r²SCAN run on cobalt disilicide (Fm-3m), F bound to the Co vacancy, F next to 2 Si finished: vibrational energy ħω of F in the fixed host (lowest of three modes) = 23 meV, vibrational energy ħω of F in the fixed host (middle of three modes) = 30 meV, vibrational energy ħω of F in the fixed host (highest of three modes) = 39 meV
r²SCAN run on RuTi (Pm-3m), F bound to the Ti vacancy, F next to 1 Ru and 4 Ti, one Ru atom moved from its own site to a site of Ti finished: vibrational energy ħω of F in the fixed host (lowest of three modes) = 29 meV, vibrational energy ħω of F in the fixed host (middle of three modes) = 36 meV, vibrational energy ħω of F in the fixed host (highest of three modes) = 47 meV
r²SCAN run on vanadium disilicide (P6222), interstitial F, most stable site, F next to 1 Si and 2 V finished: vibrational energy ħω of F in the fixed host (lowest of three modes) = 32 meV, vibrational energy ħω of F in the fixed host (middle of three modes) = 62 meV, vibrational energy ħω of F in the fixed host (highest of three modes) = 67 meV
r²SCAN run on columbium carbide (Fm-3m), F bound to the C vacancy, F next to 6 Nb and 12 C finished: vibrational energy ħω of F in the fixed host (lowest of three modes) = 26 meV, vibrational energy ħω of F in the fixed host (middle of three modes) = 26 meV, vibrational energy ħω of F in the fixed host (highest of three modes) = 26 meV
r²SCAN run on zirconium(IV) carbide (Fm-3m), F bound to the C vacancy, F next to 6 Zr finished: vibrational energy ħω of F in the fixed host (lowest of three modes) = 32 meV, vibrational energy ħω of F in the fixed host (middle of three modes) = 32 meV, vibrational energy ħω of F in the fixed host (highest of three modes) = 32 meV